Calculated properties

Compound; Symmetry; System; Method; Remark; Result
alpha-quartz SiO2; P3221; interstitial copper atom neighboring aluminum incorporated on the silicon sublattice, charge -1, spin 1/2, about C2 symmetry, nucleus: O with 2 Si at 1.60 to 1.72 Å, 2.54 Å from the atom with the most spin, mean of 2 alike; HSE06; this charge is never the stable one; "¹⁷O isotropic hyperfine coupling constant -120 MHz; b(¹⁷O) in A∥ = a + 2b -24.3 MHz; CQ(¹⁷O) -4.53 MHz; quadrupole asymmetry parameter 0.48; spin density integrated over the atom's Voronoi cell 0.153 electrons; atomic s spin population ρs (PAW sphere) 0.013 electrons"
monoclinic HfO2; -; manganese incorporated on the hafnium sublattice, charge -2, spin 5/2, about C1 symmetry, nucleus: O with 2 Hf at 1.98 to 2.05 Å and 1 Mn at 2.11 Å, 2.11 Å from the atom with the most spin; PBEsol on HSE06 geometries; -; "¹⁷O isotropic hyperfine coupling constant -7.91 MHz; b(¹⁷O) in A∥ = a + 2b -1.05 MHz; spin density integrated over the atom's Voronoi cell 0.063 electrons"